Relaxed structures from a DFT study of these cases:
- HfCl4 adsorbed on a full inhibitor layer of butanethiol (bound by BuSH + OH* → C4H9S* + H2O; 5.8 per nm²) on hydroxylated hexagonal La2O3(0001), with 10.0 OH per nm²
- the reaction O-H* + HfCl4 → O-HfCl3* + HCl at a full inhibitor layer of butanethiol (bound by BuSH + OH* → C4H9S* + H2O; 5.8 per nm²) on hydroxylated hexagonal La2O3(0001), with 10.0 OH per nm²
- the reaction HfCl4 → HfCl3* + Cl* at a full inhibitor layer of butanethiol (bound by BuSH + OH* → C4H9S* + H2O; 5.8 per nm²) on hydroxylated hexagonal La2O3(0001), with 10.0 OH per nm²
- the reaction [C4H9S]* + HfCl4 → Cl* + [C4H9S]HfCl3 at a full inhibitor layer of butanethiol (bound by BuSH + OH* → C4H9S* + H2O; 5.8 per nm²) on hydroxylated hexagonal La2O3(0001), with 10.0 OH per nm²
- HfCl4 adsorbed on a full inhibitor layer of butanethiol (bound by BuSH + OH* → C4H9S* + H2O; 5.8 per nm²), less one molecule per cell, on hydroxylated hexagonal La2O3(0001), with 10.0 OH per nm²
- the reaction HfCl4 → HfCl3* + Cl* at a full inhibitor layer of butanethiol (bound by BuSH + OH* → C4H9S* + H2O; 5.8 per nm²), less one molecule per cell, on hydroxylated hexagonal La2O3(0001), with 10.0 OH per nm²
- the reaction O-H* + HfCl4 → O-HfCl3* + HCl at a full inhibitor layer of butanethiol (bound by BuSH + OH* → C4H9S* + H2O; 5.8 per nm²), less one molecule per cell, on hydroxylated hexagonal La2O3(0001), with 10.0 OH per nm²
- the reaction [C4H9S]* + HfCl4 → Cl* + [C4H9S]HfCl3 at a full inhibitor layer of butanethiol (bound by BuSH + OH* → C4H9S* + H2O; 5.8 per nm²), less one molecule per cell, on hydroxylated hexagonal La2O3(0001), with 10.0 OH per nm²

They can include metastable forms and reference structures, such as a clean host or a free molecule. Learned potentials proposed many of the starting structures, and made any amorphous part.

A slab (C28Cl4H68HfLa36O53S7), relaxed in r2SCAN+rVV10 with the first 45 atoms held:
197
Lattice="11.7859 0 0 -5.893 10.2069 0 0 0 35" pbc="T T F"
O 1.963 1.134 6
O 5.891 1.134 6
O 9.82 1.134 6
O -0.001 4.536 6
O 3.927 4.536 6
O 7.856 4.536 6
O -1.966 7.938 6
O 1.963 7.938 6
O 5.891 7.938 6
La -0.001 2.267 6.603
La 3.928 2.267 6.603
La 7.856 2.267 6.603
La -1.965 5.67 6.603
La 1.963 5.67 6.603
La 5.892 5.67 6.603
La -3.93 9.072 6.603
La -0.001 9.072 6.603
La 3.928 9.072 6.603
O 3.926 0 8.106
O 7.855 0 8.106
O 11.784 0 8.106
O 1.962 3.402 8.106
O 5.891 3.402 8.106
O 9.82 3.402 8.106
O -0.002 6.805 8.106
O 3.926 6.805 8.106
O 7.855 6.805 8.106
La 1.96 1.131 9.585
La 5.888 1.131 9.585
La 9.817 1.131 9.585
La -0.005 4.533 9.585
La 3.924 4.533 9.585
La 7.853 4.533 9.585
La -1.969 7.936 9.585
La 1.96 7.936 9.585
La 5.888 7.936 9.585
O -0.004 2.265 10.241
O 3.924 2.265 10.241
O 7.853 2.265 10.241
O -1.968 5.668 10.241
O 1.96 5.668 10.241
O 5.889 5.668 10.241
O -3.933 9.07 10.241
O -0.004 9.07 10.241
O 3.924 9.07 10.241
O 5.892 7.917 11.944
O 5.926 1.08 12.026
O 9.879 1.13 12.025
O 7.854 4.521 12.013
O 3.944 4.591 12.018
O 1.891 1.132 12.094
O -1.932 7.937 12.095
O 1.861 7.934 12.212
O -0.005 4.556 12.266
La 7.914 2.242 12.677
La 3.919 2.29 12.669
La 2.036 5.637 12.723
La 5.926 5.703 12.694
La -0.079 9.133 12.717
La 3.978 9.062 12.696
La -0.03 2.241 12.769
La -2.079 5.679 12.764
La -3.973 9.024 12.757
O 7.691 6.775 13.944
O 5.952 3.075 14.028
O 5.828 9.742 14.181
O 3.922 0.497 14.251
O 9.442 3.338 14.254
O 4.004 7.107 14.326
O 8.166 0.116 14.423
O 2.505 3.409 14.425
H 5.844 3.762 14.723
O 1.542 5.944 15.058
O 0.056 2.211 15.243
O -1.624 5.907 15.338
O -0.114 8.731 15.278
O 5.847 5.313 15.488
La 5.959 7.843 15.621
La 5.859 0.93 15.656
La 2.196 1.265 15.737
La 8.115 4.716 15.658
La 2.077 8.121 15.665
La 9.847 1.206 15.87
La 0.096 4.417 15.927
La 3.656 4.863 15.891
O -3.565 8.809 15.977
O 7.648 2.487 16.25
O 4.38 2.641 16.464
O 4.037 8.974 16.603
La -1.557 7.724 16.694
H -3.824 9.084 16.881
H 7.607 2.34 17.214
H 4.175 2.476 17.397
Cl 0.408 0.094 17.62
H 4.032 9.135 17.56
S 7.61 0.367 17.949
S -1.942 3.822 17.948
S 4.047 0.005 18.049
S 1.992 3.173 18.001
S 0.886 6.688 18.027
S 4.743 6.58 18.36
H 6.098 4.547 18.5
H 4.355 4.232 18.746
S -3.901 6.969 18.827
C 5.184 4.909 18.982
H 0.508 1.843 19.305
H 8.15 2.719 19.258
H 5.499 1.333 19.403
C 8.806 3.573 19.449
H 0.371 9.367 19.438
C 0.968 2.814 19.482
H 0.175 3.55 19.5
H 8.19 4.472 19.549
H 1.971 5.184 19.469
H 2.011 8.825 19.504
C 1.397 9.712 19.503
C 4.505 0.916 19.567
H 3.803 1.748 19.618
H -1.841 6.046 19.614
C 1.206 5.932 19.671
H -1.799 7.823 19.693
Cl 4.267 9.464 19.824
H 0.286 5.407 19.93
C -2.406 6.936 19.906
Hf 5.996 7.978 20.231
C 5.334 5.024 20.483
H 8.513 0.883 20.605
H 10.173 2.402 20.617
H 2.548 7.336 20.588
C 7.564 0.365 20.739
C 9.632 3.349 20.704
H 6.253 5.598 20.695
C 4.422 0.054 20.829
H 6.808 1.146 20.817
H 2.408 1.936 20.784
C 1.747 2.797 20.782
H -1.393 4.132 20.762
C 1.619 6.814 20.828
H -0.69 9.505 20.822
H -2.404 9.714 20.788
H 6.289 3.16 20.946
H 2.378 3.684 20.869
H 4.485 5.598 20.864
Cl -4.596 9.86 20.929
H 4.543 3.145 21.046
H 0.855 7.571 20.996
C 5.425 3.74 21.278
C -2.797 6.896 21.375
H 8.262 6.093 21.526
H -3.3 7.829 21.643
H 0.162 1.844 21.864
H 2.485 8.982 21.899
H 8.069 2.567 21.956
C 0.821 2.706 21.988
C 8.805 3.369 21.986
H 0.17 3.579 21.997
H 8.228 4.295 22.025
H 2.707 5.363 21.989
C 1.729 9.755 22.027
H -1.103 5.781 22.091
C 1.814 5.986 22.102
C 4.484 0.806 22.156
H 3.77 1.628 22.153
H 0.981 5.288 22.198
H -0.926 7.516 22.22
H 0.781 9.234 22.17
H 5.465 1.261 22.283
C -1.642 6.699 22.344
Cl 5.496 7.501 22.494
C 5.491 4.007 22.776
H 6.337 4.647 23.033
H 4.591 4.523 23.118
C 7.956 0.312 23.296
H 8.969 0.71 23.253
H 10.209 2.321 23.274
C 1.542 2.598 23.324
H 5.584 3.081 23.346
C 9.622 3.239 23.266
H -2.693 9.665 23.26
H 2.027 1.627 23.433
H 2.308 3.371 23.431
H -1.468 4.068 23.391
C 1.932 6.774 23.4
H 2.803 7.429 23.403
C -1.708 10.128 23.356
H 7.273 1.145 23.485
H -0.971 9.33 23.467
H 1.046 7.39 23.575
C -2.13 6.645 23.785
H -2.851 5.837 23.924
H 8.966 3.22 24.139
H -2.626 7.575 24.064
H 0.841 2.708 24.155
H 2.03 6.089 24.245
H 2.012 9.852 24.16
H 4.192 0.502 24.281
H -1.305 6.48 24.481

A slab (C24ClH59La36O53S6), relaxed in r2SCAN+rVV10 with the first 45 atoms held:
179
Lattice="11.7859 0 0 -5.893 10.2069 0 0 0 35" pbc="T T F"
O 1.963 1.134 6
O 5.891 1.134 6
O 9.82 1.134 6
O -0.001 4.536 6
O 3.927 4.536 6
O 7.856 4.536 6
O -1.966 7.938 6
O 1.963 7.938 6
O 5.891 7.938 6
La -0.001 2.267 6.603
La 3.928 2.267 6.603
La 7.856 2.267 6.603
La -1.965 5.67 6.603
La 1.963 5.67 6.603
La 5.892 5.67 6.603
La -3.93 9.072 6.603
La -0.001 9.072 6.603
La 3.928 9.072 6.603
O 3.926 0 8.106
O 7.855 0 8.106
O 11.784 0 8.106
O 1.962 3.402 8.106
O 5.891 3.402 8.106
O 9.82 3.402 8.106
O -0.002 6.805 8.106
O 3.926 6.805 8.106
O 7.855 6.805 8.106
La 1.96 1.131 9.585
La 5.888 1.131 9.585
La 9.817 1.131 9.585
La -0.005 4.533 9.585
La 3.924 4.533 9.585
La 7.853 4.533 9.585
La -1.969 7.936 9.585
La 1.96 7.936 9.585
La 5.888 7.936 9.585
O -0.004 2.265 10.241
O 3.924 2.265 10.241
O 7.853 2.265 10.241
O -1.968 5.668 10.241
O 1.96 5.668 10.241
O 5.889 5.668 10.241
O -3.933 9.07 10.241
O -0.004 9.07 10.241
O 3.924 9.07 10.241
O 5.917 1.067 11.986
O 9.888 1.129 12.006
O 3.993 4.569 12.014
O 5.911 7.978 11.996
O 1.862 1.125 12.143
O 7.845 4.535 12.09
O -1.964 7.946 12.113
O 1.83 7.882 12.149
O -0.024 4.562 12.274
La 7.906 2.199 12.663
La 3.941 2.262 12.684
La 5.907 5.754 12.71
La 3.887 9.044 12.693
La -0.04 9.124 12.702
La -0.054 2.281 12.8
La 2.076 5.611 12.756
La -2.076 5.684 12.777
La -3.938 9.045 12.763
O 6.032 2.872 14.128
O 7.723 6.966 14.081
O 3.936 7.002 14.162
O 3.931 0.461 14.317
O 9.458 3.13 14.303
O 8.005 0.065 14.368
O 2.599 3.386 14.365
O 5.267 9.749 14.474
H 5.835 3.671 14.674
O 1.545 5.874 15.123
O -1.728 5.784 15.241
O -0.134 8.596 15.153
O 0.163 2.249 15.306
O 5.854 5.226 15.256
La 5.873 7.763 15.61
La 5.898 0.827 15.693
La 8.051 4.5 15.71
La 2.039 8.022 15.712
La 9.913 1.174 15.776
La 2.274 1.452 15.844
La 3.707 4.844 15.895
O -3.906 9.207 15.916
La 0.004 4.484 16.043
La -1.985 7.821 16.227
O 7.597 2.314 16.526
O 4.503 2.638 16.48
H -4.314 9.366 16.798
O 3.914 7.044 17.026
H 4.358 2.61 17.435
H 7.784 2.109 17.453
S 7.408 6.412 17.817
Cl 5.784 10.037 17.771
S 0.209 6.914 17.903
S 2.264 10.078 17.888
S 3.921 0.028 17.999
S -1.815 3.538 17.99
H 4.009 7.145 17.978
S 2.053 3.603 18.074
H 5.842 1.221 18.871
H 3.917 8.784 19.014
H -2.827 7.81 19.066
C 4.8 1.104 19.187
H 1.952 1.491 19.23
H 4.316 2.088 19.167
H 0.395 2.319 19.219
H 8.014 4.026 19.302
C -3.484 6.967 19.31
H 2.276 8.171 19.35
C 2.894 9.067 19.269
H 8.463 2.313 19.406
C 1.464 2.456 19.387
C 8.854 3.335 19.427
H -0.092 5.281 19.6
H 1.528 5.945 19.633
H -2.848 6.139 19.632
C 0.471 6.216 19.568
H 6.766 8.256 20.06
C 7.343 7.393 20.412
H 9.472 0.503 20.452
C 4.771 0.587 20.613
H 6.625 6.587 20.601
H -0.978 7.391 20.647
C 2.932 9.834 20.58
C 9.569 3.591 20.745
C 0.08 7.122 20.72
H 0.638 8.062 20.661
H -0.582 9.845 20.667
H 7.825 0.004 20.825
H -1.33 2.951 20.807
C 1.732 2.963 20.791
H -1.849 4.622 20.766
H 3.737 0.378 20.903
H 2.797 3.194 20.907
H 1.194 3.899 20.959
H 6.383 1.873 21.197
H 4.435 8.556 21.427
H 4.801 2.528 21.54
H -2.965 8.524 21.487
C 5.389 1.604 21.566
H 1.839 0.998 21.67
H 0.244 1.708 21.716
C -3.707 7.747 21.7
C 3.465 8.973 21.72
C 1.308 1.941 21.843
H 7.756 3.936 21.859
H 2.798 8.117 21.872
H 8.369 2.296 21.969
C 8.676 3.347 21.957
H -3.141 6.871 22.044
H -0.245 5.537 22.139
H 1.4 6.126 22.1
C 0.354 6.451 22.065
H -5.19 9.115 22.488
C -4.645 8.221 22.802
H 10.202 0.379 22.896
H 6.129 0.213 23.049
C 5.489 1.096 22.995
H 6.402 7.454 23.045
C 3.614 9.751 23.02
C 0.059 7.36 23.25
H -0.967 7.734 23.215
H 0.725 8.226 23.248
C 1.567 2.43 23.261
C 9.369 3.685 23.27
H -2.159 4.746 23.317
H 2.656 10.17 23.34
H 4.506 0.809 23.38
H 2.63 2.63 23.416
H -1.491 3.115 23.379
H 1.027 3.361 23.457
H 5.904 1.852 23.665
H -4.102 8.465 23.717
H 3.99 9.121 23.829
H 1.253 1.696 24.006
H 8.735 3.458 24.129
H 0.198 6.84 24.2

A slab (C24Cl4H60HfLa36O54S6), relaxed in r2SCAN+rVV10 with the first 45 atoms held:
185
Lattice="11.7859 0 0 -5.893 10.2069 0 0 0 35" pbc="T T F"
O 1.963 1.134 6
O 5.891 1.134 6
O 9.82 1.134 6
O -0.001 4.536 6
O 3.927 4.536 6
O 7.856 4.536 6
O -1.966 7.938 6
O 1.963 7.938 6
O 5.891 7.938 6
La -0.001 2.267 6.603
La 3.928 2.267 6.603
La 7.856 2.267 6.603
La -1.965 5.67 6.603
La 1.963 5.67 6.603
La 5.892 5.67 6.603
La -3.93 9.072 6.603
La -0.001 9.072 6.603
La 3.928 9.072 6.603
O 3.926 0 8.106
O 7.855 0 8.106
O 11.784 0 8.106
O 1.962 3.402 8.106
O 5.891 3.402 8.106
O 9.82 3.402 8.106
O -0.002 6.805 8.106
O 3.926 6.805 8.106
O 7.855 6.805 8.106
La 1.96 1.131 9.585
La 5.888 1.131 9.585
La 9.817 1.131 9.585
La -0.005 4.533 9.585
La 3.924 4.533 9.585
La 7.853 4.533 9.585
La -1.969 7.936 9.585
La 1.96 7.936 9.585
La 5.888 7.936 9.585
O -0.004 2.265 10.241
O 3.924 2.265 10.241
O 7.853 2.265 10.241
O -1.968 5.668 10.241
O 1.96 5.668 10.241
O 5.889 5.668 10.241
O -3.933 9.07 10.241
O -0.004 9.07 10.241
O 3.924 9.07 10.241
O 5.898 1.06 12.021
O 1.895 1.178 12.029
O 9.871 1.163 12.031
O 5.882 7.904 11.956
O 3.969 4.588 12.073
O 7.807 4.565 12.083
O -1.918 7.911 12.115
O 1.912 7.893 12.118
O 0.002 4.555 12.317
La 3.901 2.244 12.666
La 7.883 2.23 12.685
La -2.049 5.656 12.743
La 5.895 5.751 12.712
La -3.996 9.106 12.716
La 0.003 9.084 12.66
La 3.975 9.093 12.74
La -0.015 2.196 12.847
La 2.045 5.645 12.774
O 5.875 2.864 14.099
O 5.883 9.916 14.052
O 2.494 3.307 14.328
O 9.332 3.265 14.336
O -4.005 7.172 14.265
O 3.978 7.167 14.332
O 3.69 0.237 14.353
O 8.119 0.181 14.419
H 5.898 3.671 14.666
O 0.031 8.671 15.045
O -1.677 5.898 15.119
O 5.917 5.23 15.239
O 1.667 5.895 15.225
O 0.012 2.274 15.44
La 5.851 0.843 15.666
La 5.919 7.799 15.677
La 2.126 1.395 15.823
La 3.73 4.742 15.83
La 8.118 4.709 15.789
La -2.094 8.103 15.843
La 9.699 1.324 15.859
La 2.069 8.067 15.928
La -0.03 4.568 16.018
O 4.325 2.507 16.546
O 7.476 2.5 16.469
O 4.211 9.274 16.626
O -4.311 9.41 16.638
O -1.685 10.053 17.289
H 7.499 2.361 17.429
H 4.258 2.34 17.494
H 4.154 9.2 17.588
H -4.012 9.342 17.552
S -0.064 6.995 17.742
S 7.928 6.601 17.875
S 1.911 3.659 18.026
S 4.189 6.747 17.995
H -1.088 9.918 18.036
S 7.529 0.191 18.082
S -1.751 3.362 18.051
H 0.689 1.6 18.373
H 4.539 4.356 18.352
H 2.449 1.34 18.609
C 1.609 2.03 18.797
H 5.917 5.346 18.83
C 4.827 5.28 18.872
H 2.079 8.276 19.151
H 8.178 2.539 19.345
H 6.782 8.176 19.283
H 8.312 4.313 19.419
H -1.517 6.183 19.411
C -4.053 7.639 19.37
H -3.237 8.371 19.382
C 8.875 3.377 19.465
C -0.609 6.787 19.464
C 1.774 9.262 19.505
H -0.888 7.773 19.856
H 0.781 9.153 19.945
H 0.51 5.076 20.084
H 3.764 9.803 20.105
H 1.398 6.569 20.218
C 1.431 2.183 20.298
H 3.254 5.063 20.32
C 4.344 5.158 20.306
C 0.41 6.126 20.372
H 0.619 2.892 20.477
H 4.699 3.04 20.465
H 0.202 0.442 20.615
H 6.909 6.119 20.638
C 2.762 9.75 20.55
H 2.339 2.631 20.717
H -3.127 6.221 20.696
C 7.747 6.822 20.653
H 1.926 0.146 20.771
H 10.132 2.295 20.834
C 9.597 3.252 20.798
H 8.4 0.56 20.868
H -1.428 4.036 20.871
H 6.084 4.028 20.865
H 4.596 6.077 20.851
C 1.136 0.868 21.004
C 4.997 3.959 20.986
H 2.943 7.791 21.412
Cl 4.743 0.264 21.757
C 0.018 6.257 21.839
H 6.778 8.339 21.82
C 2.795 8.819 21.758
H 7.903 2.552 21.943
H 8.078 4.292 21.906
C -4.131 7.691 21.901
H -3.259 8.356 21.942
C 8.645 3.36 21.987
H -1.016 5.914 21.981
H 0.013 7.319 22.109
H 1.814 8.832 22.252
H 4.869 9.094 22.282
C 1.04 1.064 22.509
C 4.656 3.852 22.465
H 0.932 4.42 22.536
H 3.605 3.597 22.621
H 1.981 5.832 22.648
C 3.887 9.186 22.75
H 0.193 1.705 22.765
C 0.95 5.489 22.766
H 1.942 1.553 22.886
H 0.919 0.122 23.048
H 5.269 3.093 22.96
H 4.842 4.798 22.981
H 9.677 0.013 23.089
H 6.711 6.197 23.154
C 7.573 6.868 23.179
C 9.371 3.329 23.324
H -3.319 6.253 23.311
H -1.647 4.106 23.369
H 9.867 2.368 23.483
H 3.872 8.54 23.631
H 0.673 5.612 23.815
Hf 5.085 0.126 24.041
H -4.31 7.505 24.061
H 8.685 3.488 24.158
Cl 7.219 0.806 24.548
Cl -1.09 8.16 24.735
Cl 3.614 1.43 25.235

A slab (C24Cl4H60HfLa36O54S6), relaxed in r2SCAN+rVV10 with the first 45 atoms held:
185
Lattice="11.7859 0 0 -5.893 10.2069 0 0 0 35" pbc="T T F"
O 1.963 1.134 6
O 5.891 1.134 6
O 9.82 1.134 6
O -0.001 4.536 6
O 3.927 4.536 6
O 7.856 4.536 6
O -1.966 7.938 6
O 1.963 7.938 6
O 5.891 7.938 6
La -0.001 2.267 6.603
La 3.928 2.267 6.603
La 7.856 2.267 6.603
La -1.965 5.67 6.603
La 1.963 5.67 6.603
La 5.892 5.67 6.603
La -3.93 9.072 6.603
La -0.001 9.072 6.603
La 3.928 9.072 6.603
O 3.926 0 8.106
O 7.855 0 8.106
O 11.784 0 8.106
O 1.962 3.402 8.106
O 5.891 3.402 8.106
O 9.82 3.402 8.106
O -0.002 6.805 8.106
O 3.926 6.805 8.106
O 7.855 6.805 8.106
La 1.96 1.131 9.585
La 5.888 1.131 9.585
La 9.817 1.131 9.585
La -0.005 4.533 9.585
La 3.924 4.533 9.585
La 7.853 4.533 9.585
La -1.969 7.936 9.585
La 1.96 7.936 9.585
La 5.888 7.936 9.585
O -0.004 2.265 10.241
O 3.924 2.265 10.241
O 7.853 2.265 10.241
O -1.968 5.668 10.241
O 1.96 5.668 10.241
O 5.889 5.668 10.241
O -3.933 9.07 10.241
O -0.004 9.07 10.241
O 3.924 9.07 10.241
O 5.898 1.059 12.023
O 1.893 1.177 12.029
O 9.872 1.164 12.033
O 5.882 7.903 11.958
O 3.966 4.591 12.077
O 7.807 4.566 12.08
O -1.916 7.91 12.114
O 1.915 7.892 12.119
O 0 4.555 12.312
La 3.899 2.244 12.664
La 7.883 2.233 12.683
La -2.049 5.656 12.744
La 5.898 5.749 12.707
La -3.993 9.105 12.716
La 0.004 9.082 12.658
La 3.977 9.095 12.741
La -0.015 2.199 12.846
La 2.038 5.643 12.773
O 5.873 2.868 14.092
O 5.892 9.913 14.059
O 3.689 0.235 14.349
O 2.482 3.303 14.319
O 9.322 3.273 14.336
O -3.999 7.174 14.269
O 8.125 0.181 14.42
O 3.973 7.19 14.352
H 5.899 3.674 14.661
O 0.038 8.673 15.044
O -1.673 5.902 15.126
O 5.916 5.235 15.231
O 1.666 5.894 15.229
O 0 2.278 15.444
La 5.847 0.845 15.653
La 5.925 7.806 15.676
La 2.112 1.393 15.814
La 3.728 4.74 15.822
La 8.114 4.718 15.79
La -2.085 8.105 15.848
La 9.685 1.327 15.867
La 2.077 8.071 15.928
La -0.035 4.571 16.031
O 4.308 2.497 16.53
O 7.457 2.518 16.468
O -4.301 9.409 16.646
O 4.22 9.28 16.655
O -1.674 10.055 17.291
H 7.489 2.377 17.427
H 4.256 2.313 17.475
H 4.189 9.212 17.618
H -3.987 9.352 17.555
S -0.038 7 17.762
S -3.807 6.603 17.886
S 1.911 3.669 18.014
S 4.23 6.718 17.989
H -1.069 9.915 18.031
S 7.523 0.21 18.057
S -1.743 3.334 18.071
H 4.571 4.314 18.276
H 0.737 1.592 18.413
H 2.505 1.37 18.621
C 1.655 2.048 18.814
C 4.858 5.222 18.823
H 5.949 5.281 18.787
H 2.327 8.328 19.073
H 6.757 8.2 19.197
H 8.189 2.541 19.381
H 8.316 4.317 19.414
C -4.09 7.656 19.353
H -3.271 8.382 19.416
C 1.915 9.269 19.446
C 8.882 3.384 19.484
H -1.472 6.245 19.485
C -0.557 6.843 19.499
H -0.82 7.841 19.867
H 0.95 9.037 19.898
H 3.793 10.158 20.009
H 0.586 5.147 20.122
H 3.27 5.003 20.249
C 4.363 5.058 20.249
H 1.464 6.65 20.232
C 1.503 2.223 20.316
H 4.621 2.924 20.328
C 0.482 6.2 20.402
H 0.661 2.897 20.5
H 6.823 6.096 20.53
C 2.848 9.862 20.485
C 7.601 6.854 20.642
H 0.356 0.45 20.708
H 2.397 2.722 20.702
H 2.092 0.211 20.788
C 9.596 3.297 20.825
H 6.049 3.828 20.773
H 4.638 5.944 20.833
H -3.247 6.315 20.814
H 8.303 0.576 20.887
H 10.168 2.363 20.876
C 4.96 3.807 20.887
H -1.46 4.111 20.899
C 1.291 0.911 21.051
H 3.622 7.995 21.212
H 6.475 8.429 21.564
C 3.126 8.883 21.62
C 7.275 7.735 21.843
Cl -1.034 10.15 21.832
H 8.002 4.265 21.901
C 0.107 6.332 21.873
H 7.935 2.518 21.96
C 8.625 3.37 22.002
H -0.927 5.999 22.029
H 2.174 8.536 22.038
H 0.117 7.398 22.141
H -3.639 8.352 22.089
H 4.933 9.84 22.325
C 4.604 3.661 22.359
H 3.522 3.619 22.507
C 1.264 1.116 22.559
H 1.018 4.494 22.564
H 2.078 5.9 22.658
C 3.973 9.505 22.719
H 5.035 2.753 22.785
C 1.046 5.563 22.791
H 5.893 6.418 22.844
H 2.189 1.592 22.893
H 0.437 1.767 22.853
H 4.979 4.505 22.941
H 1.153 0.175 23.103
H 9.367 0.171 23.147
C 6.833 6.933 23.056
C 9.335 3.398 23.349
H 7.572 6.177 23.331
H -1.8 4.273 23.43
H 9.96 2.512 23.486
H 4.17 8.802 23.532
H 0.783 5.689 23.844
H 6.671 7.574 23.925
Hf -0.946 9.657 24.091
H 8.624 3.435 24.177
Cl -1.976 7.669 24.607
Cl 1.234 9.517 24.794
Cl 3.942 1.137 25.284

A slab (C24Cl4H60HfLa36O54S6), relaxed in r2SCAN+rVV10 with the first 45 atoms held:
185
Lattice="11.7859 0 0 -5.893 10.2069 0 0 0 35" pbc="T T F"
O 1.963 1.134 6
O 5.891 1.134 6
O 9.82 1.134 6
O -0.001 4.536 6
O 3.927 4.536 6
O 7.856 4.536 6
O -1.966 7.938 6
O 1.963 7.938 6
O 5.891 7.938 6
La -0.001 2.267 6.603
La 3.928 2.267 6.603
La 7.856 2.267 6.603
La -1.965 5.67 6.603
La 1.963 5.67 6.603
La 5.892 5.67 6.603
La -3.93 9.072 6.603
La -0.001 9.072 6.603
La 3.928 9.072 6.603
O 3.926 0 8.106
O 7.855 0 8.106
O 11.784 0 8.106
O 1.962 3.402 8.106
O 5.891 3.402 8.106
O 9.82 3.402 8.106
O -0.002 6.805 8.106
O 3.926 6.805 8.106
O 7.855 6.805 8.106
La 1.96 1.131 9.585
La 5.888 1.131 9.585
La 9.817 1.131 9.585
La -0.005 4.533 9.585
La 3.924 4.533 9.585
La 7.853 4.533 9.585
La -1.969 7.936 9.585
La 1.96 7.936 9.585
La 5.888 7.936 9.585
O -0.004 2.265 10.241
O 3.924 2.265 10.241
O 7.853 2.265 10.241
O -1.968 5.668 10.241
O 1.96 5.668 10.241
O 5.889 5.668 10.241
O -3.933 9.07 10.241
O -0.004 9.07 10.241
O 3.924 9.07 10.241
O 5.899 1.06 12.022
O 1.894 1.18 12.03
O 9.871 1.163 12.031
O 5.883 7.903 11.957
O 3.969 4.59 12.073
O 7.807 4.566 12.082
O -1.918 7.912 12.116
O 1.913 7.891 12.12
O 0.002 4.554 12.314
La 3.901 2.245 12.667
La 7.883 2.232 12.684
La -2.047 5.656 12.744
La 5.897 5.749 12.711
La -3.996 9.107 12.719
La 0.003 9.084 12.661
La 3.976 9.093 12.742
La -0.017 2.196 12.847
La 2.042 5.643 12.774
O 5.878 2.868 14.096
O 5.88 9.916 14.052
O 2.497 3.311 14.329
O 9.333 3.268 14.333
O -4.002 7.182 14.272
O 3.976 7.179 14.346
O 3.69 0.243 14.351
O 8.122 0.177 14.421
H 5.899 3.674 14.664
O 0.03 8.673 15.045
O -1.676 5.898 15.12
O 5.92 5.235 15.236
O 1.665 5.897 15.223
O 0.015 2.275 15.441
La 5.851 0.845 15.663
La 5.92 7.804 15.683
La 2.132 1.399 15.826
La 3.732 4.748 15.829
La 8.118 4.71 15.791
La -2.092 8.103 15.846
La 9.701 1.323 15.86
La 2.071 8.071 15.926
La -0.029 4.569 16.02
O 4.329 2.512 16.544
O 7.477 2.504 16.467
O 4.212 9.278 16.64
O -4.312 9.414 16.642
O -1.688 10.059 17.286
H 7.503 2.364 17.426
H 4.268 2.348 17.492
H 4.16 9.213 17.603
H -4.008 9.347 17.554
S -0.053 6.997 17.743
S 7.94 6.6 17.877
S 1.917 3.669 18.022
S 4.2 6.743 18.002
H -1.089 9.932 18.034
S 7.518 0.199 18.077
S -1.74 3.339 18.058
H 4.549 4.348 18.342
H 0.712 1.602 18.379
H 2.476 1.356 18.61
C 1.631 2.041 18.798
H 5.934 5.332 18.814
C 4.844 5.268 18.865
H 2.131 8.288 19.129
H 6.783 8.166 19.285
H 8.186 2.538 19.359
H 8.33 4.311 19.421
H -1.493 6.19 19.427
C -4.047 7.638 19.372
H -3.238 8.377 19.383
C 8.887 3.372 19.473
C -0.586 6.798 19.47
C 1.801 9.264 19.491
H -0.866 7.785 19.858
H 0.815 9.125 19.938
H 0.548 5.095 20.086
H 3.766 9.914 20.064
H 1.426 6.596 20.216
C 1.457 2.198 20.299
H 3.282 5.061 20.327
C 4.374 5.138 20.302
H 4.689 3.013 20.442
C 0.442 6.145 20.374
H 0.633 2.893 20.48
C 2.78 9.779 20.53
H 0.264 0.436 20.627
H 6.942 6.1 20.637
H 2.359 2.664 20.711
H -3.097 6.244 20.707
C 7.763 6.823 20.656
H 1.994 0.172 20.773
H 10.151 2.299 20.843
C 9.612 3.254 20.806
H 6.1 3.969 20.825
H 8.362 0.561 20.884
H -1.416 4.041 20.875
H 4.646 6.047 20.854
C 1.192 0.88 21.01
C 5.015 3.922 20.964
H 3.141 7.819 21.328
C 2.902 8.818 21.708
Cl 4.772 0.218 21.758
C 0.055 6.274 21.842
H 6.74 8.312 21.814
H 8.088 4.288 21.914
C -4.146 7.694 21.899
H -3.299 8.389 21.939
H 7.926 2.546 21.956
C 8.661 3.36 21.996
H -0.972 5.916 21.99
H 0.035 7.337 22.109
H 1.928 8.729 22.206
H 4.941 9.295 22.225
C 4.694 3.814 22.447
C 1.103 1.079 22.515
H 1.003 4.454 22.537
H 3.638 3.592 22.619
H 2.029 5.884 22.644
C 3.962 9.256 22.706
H 0.244 1.703 22.776
C 1.003 5.524 22.766
H 1.996 1.588 22.882
H 5.291 3.032 22.926
H 4.92 4.749 22.967
H 9.644 0.049 23.092
H 1.006 0.137 23.058
H 6.74 6.178 23.159
C 7.582 6.876 23.181
C 9.391 3.335 23.332
H -3.292 6.29 23.316
H -1.636 4.121 23.376
H 9.9 2.38 23.487
H 4.03 8.575 23.557
H 0.728 5.642 23.817
Hf 5.092 0.107 24.047
H -4.322 7.513 24.06
H 8.705 3.483 24.167
Cl 7.233 0.767 24.553
Cl -1.096 8.148 24.757
Cl 3.634 1.437 25.229
